First-principles data

Within AM05, 4H-SiC (P6_3mc) (+1.5% biaxial strain parallel to (0001)) is found to have a strain energy E_s of 8.333 meV per atom and an average of the two in-plane principal stresses (tension taken as positive) of 8.460 GPa.
Within MACE-MPA-0+D3(BJ) (machine-learned potential), MnBi2Se2Te2 (R3m) is found to have a V/N of 28.2 Å^3/atom.
Heusler Ni2MnSn (Fm-3m) was studied in PBEsol, where its net magnetic moment μ equals 1.00 μB per atom. When it is measured, the saturation moment per atom is 1.02 μB.
scandium magnesium hafnium oxide (Sc2MgHfO6) (R-3) (external pressure of 3 GPa) was studied in PBEsol (remark: doubtful), where its direction-averaged hole mass m_h (harmonic mean) equals 2.405 m_e.
Within PET-OMAD-S (machine-learned potential), K3PS2Se2 (Fmm2) is found to have a lowest Γ-point phonon frequency excluding acoustic modes (imaginary reported as negative) of 55.54 cm^-1.
Within r2SCAN, chalcopyrite ZnGeAs2 (I-42d) is found to have a unit-cell parameter a of 5.674 Å, a cell length c of 11.21 Å, a crystallographic density D_x of 5.299 g/cc, a mean nearest-neighbor separation of 2.445 Å, a min. Ge–1NN distance of 2.444 Å and a maximum first-shell bond length around germanium of 2.444 Å. In the lab, it shows a = 5.672, c = 11.153 Å (chalcopyrite, 298 K) and a density of 5.32 g/cm³ (chalcopyrite).
iron chromium selenide (FeCr2Se4) (C2/m) (+3% biaxial strain parallel to (010)) was studied in MACE-MPA-0 (machine-learned potential), where its strain energy E_s equals 8.152 meV per atom and its average of the two in-plane principal stresses (tension taken as positive) equals 2.267 GPa.
Within MACE-MPA-0 (machine-learned potential), titanium zirconium tantalum silicide (TiZr2Ta5Si4) (Cmm2) is found to have a V/N of 16.9 Å^3/atom.